{"formula": "CuAs₇PS₇Br", "sg": "P2₁/c", "case": "Br-site Se, 1 in 4", "xc": "r2SCAN+D3(BJ)", "a [Å]": 9.569, "b-axis lattice constant [Å]": 13.38, "c [Å]": 13.69, "average distance from the dopant site to its nearest neighbor [Å]": 2.407, "change in average atomic volume [%]": -0.854}
{"formula": "Ti₂NiAs", "sg": "P2₁/m", "case": "(010)-oriented surface, 3.6 Å film", "xc": "r2SCAN", "average nearest-neighbor distance [Å]": 2.363, "vertical distance between the film's topmost and bottommost nuclei [Å]": 2.354, "closest atom–atom distance [Å]": 2.295}
{"formula": "In2GaAs2Sb", "sg": "I-4m2", "case": "(100) surface, 10.7 Å film", "xc": "r2SCAN", "E_vac − E_CBM [eV]": 4.1}
{"formula": "Fe₂Pd₆Ag", "case": "thin film exposing the (001) face, about 8 Å thick (on the ordered crystal's own axes), with Co for the outermost Fe", "xc": "PBEsol+DMFT", "calculated energy band gap [eV]": 0.0}
{"formula": "rutile germanium dioxide", "sg": "P4₂/mnm", "case": "Ge-site Ni, 1 in 16", "xc": "r2SCAN+rVV10", "calculated largest energy gap near the Fermi level [eV]": 1.378, "calculated ε(lowest unoccupied) − ε(highest occupied) [eV]": 1.067, "measured": "undoped GeO2 (rutile, P42/mnm): band gap 4.68 eV"}
{"formula": "Cu₃AsS₄", "sg": "P4̄3m", "case": "neutral vacant Cu site, 32-atom cell", "xc": "r2SCAN", "density of states within about 0.4 eV of the Fermi energy [states/eV per atom]": 0.433}
{"formula": "Ca₂Cu₄Si₃P", "sg": "P4mm", "case": "neutral Cu-on-Si antisite (site 3 of 3), 40-atom cell, from the pure elements", "xc": "r2SCAN", "energy of formation [eV]": 0.9}
{"formula": "VS2", "sg": "P63mc", "case": "Bi substituting for V, 1 in 8", "xc": "rev-vdW-DF2", "density of states within about 0.4 eV of the Fermi energy [states/eV per atom]": 0.617, "DOS spin polarization near EF [%]": 27.31, "net spin magnetization integrated over the cell [Bohr magnetons]": 4.582, "max. atomic spin moment ms [Bohr magnetons]": 1.121}
{"formula": "CoCuO₃", "sg": "R3̄", "xc": "MS-B86bl", "density of states within about 0.4 eV of the Fermi energy [states/eV per atom]": 0.782}
{"formula": "MgAgP", "sg": "F4̄3m", "case": "neutral vacant Mg site, 24-atom cell", "xc": "r2SCAN", "mean outward displacement of first-shell atoms from the defect site [Å]": 0.033, "largest host-atom relaxation distance [Å]": 0.160}
{"formula": "ScAl2Si2", "sg": "P-3m1", "case": "(0001) surface, 12.3 Å film", "xc": "PBEsol", "calculated energy band gap [eV]": 0.0}
{"formula": "RhAuCu₄", "sg": "F4̄3m", "xc": "PBEsol", "density of states within about 0.4 eV of the Fermi energy [states/eV per atom]": 0.475}
{"formula": "CdIn₂O₄ (cadmium indate)", "sg": "I4₁/amd", "case": "Cd-site Mg, 1 in 4", "xc": "BEEF-vdW", "remark": "doubtful: it includes the strain energy of another functional's geometry", "energy of substitution [eV]": -3.0}
{"formula": "Mg2TeSO8", "sg": "P-4m2", "xc": "SCAN0", "calculated energy band gap [eV]": 6.2}
{"formula": "CrPd₄", "sg": "I4/m", "case": "(001)-oriented surface, 3.9 Å film", "xc": "r2SCAN+rVV10", "remark": "not the ground state", "work function Φ [eV]": 4.9}
{"formula": "Al₂SSe₂", "sg": "Imm2", "case": "(010)-oriented surface, 11.3 Å film", "xc": "HISS", "calculated energy band gap [eV]": 3.9}